A Zn atom (bonded to 3 O; to 4 O without the defect; 2.28 Å from the defect) at an O vacancy (charge 0; the missing O was bonded to 2 Ga and 2 Zn; nearest metals Ga at 1.4 Å, Zn at 1.6 Å, Zn at 2.3 Å, Ga at 2.4 Å and Zn at 3.5 Å) in amorphous InGaZnO4 was studied in LAK on r2SCAN geometries (remark: such values missed their lab check; a learned potential made the glass), where its ⁶⁷Zn NQCC (C_Q) equals 49.9 MHz.